Computed values

According to r2SCAN, Al₃Ta (I4/mmm) (D022 structure, under a constant hydrostatic tension of 2 GPa, in tension along [001], other stresses relaxed, stress and strain counted from the hydrostatic state) (remark: past the first instability in r2SCAN) has a transverse strain (perpendicular to the load and to [100], at 15% tensile strain) of -1.2 %, a transverse strain (perpendicular to the load and to [100], at 17.5% tensile strain) of -1.3 %, a transverse strain (perpendicular to the load and to [100], at 20% tensile strain) of -1.5 %, a transverse strain (perpendicular to the load and to [100], at 22.5% tensile strain) of -1.6 %, a transverse strain (perpendicular to the load and to [100], at 25% tensile strain) of -1.6 % and a transverse strain (perpendicular to the load and to [100], at 27.5% tensile strain) of -1.7 %. At the r2SCAN level, CdTe (F4̄3m) (in tension along [221], other stresses relaxed) shows a transverse strain (perpendicular to the load and to [1-10], at 15% tensile strain) of -10.0 %, a transverse strain (perpendicular to the load and to [1-10], at 17.5% tensile strain) of -12.3 %, a transverse strain (perpendicular to the load and to [1-10], at 20% tensile strain) of -15.4 %, a transverse strain (perpendicular to the load and to [1-10], at 22.5% tensile strain) of -18.7 % and a transverse strain (perpendicular to the load and to [1-10], at 25% tensile strain) of -22.2 %.